- beta-Si₃N₄, (0001) facet, 5.9 Å film: LDA electron affinity 4.07 eV [observed: Si3N4 (amorphous): electron affinity 2.1 eV]
- trigonal SnSi₅ [#156], (112̄0) facet, 8.0 Å film, hydrogen-capped: LDA electron affinity 3.63 eV